First-principles data

With rev-vdW-DF2//r2SCAN+rVV10, we obtain for the reaction MoF6 → MoF4* + F* + F* at a full inhibitor layer of butylphosphonic acid (bound by BuPO3H2 → PC4H10O3* + ½ H2; 5.9 per nm²) on bare Mo(110) (1.54 nm² cell) (remark: not checked against measurements; a higher saddle may lie on the way; an inhibitor lifts off the surface, over an unknown barrier; from a constrained structure, not a true saddle; includes a rearrangement of the surface; the inhibitors move aside, over an unknown barrier; the top may be a constrained point on the way into the layer) a transition-state energy referenced to the reactants at infinite separation of 2.15 eV.

Calculations on the reaction HfCp2Me2 → Hf(C5H5)Me2* + C5H5* (HfCp2Me2 = bis(cyclopentadienyl)dimethylhafnium) at a full inhibitor layer of acetic acid (bound by AcOH → C2H3O2* + ½ H2; 7.6 per nm²) on Ru(0001) (clean surface) (1.57 nm² cell) with r2SCAN+rVV10 (remark: not checked against measurements; a structure isn't fully relaxed; a surface atom is drawn up, over an unknown barrier; the inhibitors move aside, over an unknown barrier; the top may be a constrained point on the way into the layer) yield a transition-state energy referenced to the reactants at infinite separation of 6.66 eV.

With rev-vdW-DF2//r2SCAN+rVV10, we obtain for the reaction [C4H9S]* + Ru(PhEt)(Et-chd) → [C4H9S]Ru(PhEt)* + Et-chd (Ru(PhEt)(Et-chd) = (1-ethyl-1,4-cyclohexadiene)(ethylbenzene)ruthenium) at a full inhibitor layer of butanethiol (bound by BuSH → C4H9S* + ½ H2; 6.1 per nm²) on Cu(111) (clean surface) (1.48 nm² cell) (remark: not checked against measurements; from a constrained structure, not a true saddle; its electronic state is in doubt) a transition-state energy referenced to the reactants at infinite separation of 7.47 eV and an activation energy Ea referenced to the adsorbed state of 8.03 eV.

With rev-vdW-DF2//r2SCAN+rVV10, we obtain for the reaction Ru(tmm)(CO)3 → Ru(tmm)(CO)2* + CO (Ru(tmm)(CO)3 = tricarbonyl(trimethylenemethane)ruthenium) on monoclinic HfO₂(001) (aminated, bridging NH₂: 3.8 nm⁻², bridging OH: 3.8 nm⁻²) (1.06 nm² cell) (remark: r2SCAN+rVV10 missed its lab check on barriers; a lower path may exist; the slab has a lower form) a transition-state energy referenced to the reactants at infinite separation of 1.21 eV.

With HSE06-D3(BJ)//r2SCAN+rVV10, we obtain for the reaction F* + Hf(NEtMe)4 → NEtMe* + HfF(NEtMe)3 (Hf(NEtMe)4 = tetrakis(ethylmethylamido)hafnium) on amorphous Al₂O₃ slab terminated by 7.2 F per nm² (2.22 nm² cell) (remark: r2SCAN+rVV10 missed its lab check on barriers; a lower path may exist; one patch of a glass that a learned potential made; the saddle may be that of another motion; the slab has a lower form) a transition-state energy referenced to the reactants at infinite separation of -0.42 eV.

With HSE06-D3(BJ)//r2SCAN+rVV10, we obtain for the reaction O-[C3H9Si]* + Al(iBu)3 → O-Al(iBu)2* + [C3H9Si]iBu (Al(iBu)3 = triisobutylaluminium) at a full inhibitor layer of (dimethylamino)trimethylsilane (bound by SiMe3(NMe2) + H* → SiC3H9* + C2H7N; 2.8 per nm²) on amorphous SiO2 with 4.1 OH per nm² (1.45 nm² cell) (remark: not checked against measurements; from a constrained structure, not a true saddle; one patch of a glass that a learned potential made; the slab has a lower form) a transition-state energy referenced to the reactants at infinite separation of 1.68 eV and an activation energy Ea referenced to the adsorbed state of 2.50 eV.

With optB88-vdW//r2SCAN+rVV10, we obtain for the reaction Al(iBu)3 → Al(iBu)2* + iBu* (Al(iBu)3 = triisobutylaluminium) at a full inhibitor layer of (dimethylamino)trimethylsilane (bound by SiMe3(NMe2) → SiC5H14N* + ½ H2; 2.0 per nm²), less one molecule per cell, on W(110) (clean surface) (1.48 nm² cell) (remark: not checked against measurements; from a constrained structure, not a true saddle) a transition-state energy referenced to the reactants at infinite separation of -1.80 eV and a shift of the transition-state energy by the inhibitor, inhibited less uninhibited surface, each at its best site of 0.75 eV.

With optB88-vdW//r2SCAN+rVV10, we obtain for the reaction Ru(PhEt)(Et-chd) → Ru(PhEt)* + Et-chd (with further changes of bonds; Ru(PhEt)(Et-chd) = (1-ethyl-1,4-cyclohexadiene)(ethylbenzene)ruthenium) on TiN(111), with a full layer of O in the places of the next N, and H on one O in three (0.93 nm² cell) (remark: r2SCAN+rVV10 missed its lab check on barriers; from a constrained structure, not a true saddle) a transition-state energy referenced to the reactants at infinite separation of -0.30 eV.